Computed values

## Mn1 O6 Se2 (P21/c)
r2SCAN+U+rVV10 results
calculated energy band gap: 2.06 eV

## SrLa2O3(O2) (P63/mmc)
HSE06 results
calculated minimum direct band gap: 5.06 eV

## Ag1 Cr1 F6 (P-1)
r2SCAN+U results
calculated energy band gap: 0.71 eV

## Na3As-type Na3P
r2SCAN+rVV10 results
density: 1.83 g/cm3
ΔE vs. competing phases: -176 meV per atom
E_coh: 2.22 eV/atom
experimental value: density = 1.75 g/cm³ (X-ray density)

## RbNaFe2O4 (P21)
r²SCAN results
density: 3.83 g/cm3
ΔE vs. competing phases: 50 meV per atom
E_coh: 4.56 eV/atom

## h-HoMnO3
r²SCAN results
heat of formation: -3.08 eV/atom

## As2 Mn2 Na1 (P4/nmm)
r²SCAN results
volume per atom: 24.0 Å^3/atom

## Mn2 O8 V3 (R-3m)
r²SCAN results
density: 4.50 g/cm3
ΔE vs. competing phases: 94 meV per atom
E_coh: 5.69 eV/atom